crystal	space group	functional	remark	result
Al2NiRh	Cmmm	HSE06	doubtful: it relaxed to a cell whose proportions differ from the given one's by over 8%	bulk modulus 192 GPa
Cs2TlInBr4	P2/m	r2SCAN	without LO-TO splitting	highest zone-center phonon 89 cm⁻¹